A neutral Ta vacancy (V<sub>Ta</sub>) (site 1 of 2) in monoclinic ZrTa<sub>4</sub>C<sub>5</sub> (space group C2/m, no. 12) (periodic cell with 30 atoms) was studied in PBE, where its mean outward shift of the defect site's first shell of neighbours equals 0.037 Å and its largest shift of a host atom equals 0.092 Å. A neutral Sn vacancy (V<sub>Sn</sub>) (site 1 of 4) in monoclinic ordered Sn<sub>0.5</sub>Si<sub>0.125</sub>Ge<sub>0.375</sub> (space group Pm, no. 6) (periodic cell with 32 atoms) was studied in PBEsol, where its mean outward shift of the defect site's first shell of neighbours equals -0.508 Å and its largest shift of a host atom equals 0.576 Å. A neutral Si vacancy (V<sub>Si</sub>) in hexagonal ordered Ge<sub>1.5</sub>Si<sub>1.5</sub>N<sub>4</sub> (space group P-6, no. 174) (periodic cell with 28 atoms) was studied in PBEsol, where its mean outward shift of the defect site's first shell of neighbours equals 0.095 Å and its largest shift of a host atom equals 0.198 Å. A neutral Ga antisite on the In site (Ga<sub>In</sub>) in CuPt-ordered In<sub>0.5</sub>Ga<sub>0.5</sub>P (space group R3m, no. 160) (periodic cell with 28 atoms) was studied in PBE, where its mean outward shift of the defect site's first shell of neighbours equals -0.139 Å and its largest shift of a host atom equals 0.146 Å. Within r²SCAN+D3(BJ), a neutral Te vacancy (V<sub>Te</sub>) (site 1 of 2) in monoclinic ordered MoS<sub>0.75</sub>Se<sub>0.75</sub>Te<sub>0.5</sub> (space group Pm, no. 6) (periodic cell with 24 atoms) is found to have a mean outward shift of the defect site's first shell of neighbours of -0.073 Å and a largest shift of a host atom of 0.095 Å. A neutral Se vacancy (V<sub>Se</sub>) in orthorhombic SnPb<sub>3</sub>SSe<sub>2</sub>Te (space group Pmmm, no. 47) (periodic cell with 32 atoms) was studied in PBEsol, where its mean outward shift of the defect site's first shell of neighbours equals -0.074 Å and its largest shift of a host atom equals 0.281 Å. Within PBEsol, a neutral P vacancy (V<sub>P</sub>) in tetragonal BaIr<sub>2</sub>P<sub>2</sub> (space group I4/mmm, no. 139) (periodic cell with 25 atoms) is found to have a mean outward shift of the defect site's first shell of neighbours of -0.009 Å and a largest shift of a host atom of 0.083 Å. A neutral Nb vacancy (V<sub>Nb</sub>) (next to 6 Se) in hexagonal NbSSe (space group P-6m2, no. 187) (periodic cell with 24 atoms) was studied in PBE+D3(BJ), where its mean outward shift of the defect site's first shell of neighbours equals -0.039 Å and its largest shift of a host atom equals 0.055 Å. A neutral Lu vacancy (V<sub>Lu</sub>) in rhombohedral LuAlO<sub>3</sub> (space group R3c, no. 161) (periodic cell with 40 atoms) was studied in PBEsol, where its mean outward shift of the defect site's first shell of neighbours equals 0.216 Å and its largest shift of a host atom equals 0.293 Å. Within r2SCAN, a neutral B antisite on the Re site (B<sub>Re</sub>) in hexagonal ReB<sub>2</sub> (periodic cell with 54 atoms) is found to have a mean outward shift of the defect site's first shell of neighbours of 0.015 Å and a largest shift of a host atom of 0.087 Å. A neutral O vacancy (V<sub>O</sub>) (site 1 of 2) in trirutile MgSb<sub>2</sub>O<sub>6</sub> (periodic cell with 36 atoms) was studied in r2SCAN, where its mean outward shift of the defect site's first shell of neighbours equals 0.000 Å and its largest shift of a host atom equals 0.244 Å. A neutral In antisite on the Ga site (In<sub>Ga</sub>) in monoclinic ordered In<sub>0.25</sub>Ga<sub>0.25</sub>Al<sub>0.5</sub>N (space group Pm, no. 6) (periodic cell with 32 atoms) was studied in PBEsol, where its mean outward shift of the defect site's first shell of neighbours equals 0.154 Å and its largest shift of a host atom equals 0.160 Å. A neutral Pt antisite on the Si site (Pt<sub>Si</sub>) in orthorhombic Sc<sub>2</sub>Pt<sub>3</sub>Si<sub>2</sub> (space group Pbam, no. 55) (periodic cell with 28 atoms) was studied in PBE, where its mean outward shift of the defect site's first shell of neighbours equals 0.043 Å and its largest shift of a host atom equals 0.396 Å. A neutral Te vacancy (site 2 of 3) in Mo4S4SeTe3 (space group P3m1) (36-atom cell) was studied in r²SCAN+D3(BJ), where its mean outward shift of the defect site's first shell of neighbours equals -0.099 Å and its largest shift of a host atom equals 0.114 Å. A neutral Ti vacancy (V<sub>Ti</sub>) in orthorhombic TiSi (space group Cmmm, no. 65) (periodic cell with 32 atoms) was studied in PBEsol, where its mean outward shift of the defect site's first shell of neighbours equals -0.059 Å and its largest shift of a host atom equals 0.143 Å. A neutral Ga-on-In antisite (site 2 of 3) in In3GaO6 (space group R3) (40-atom cell) was studied in PBE, where its mean outward shift of the defect site's first shell of neighbours equals -0.118 Å and its largest shift of a host atom equals 0.162 Å.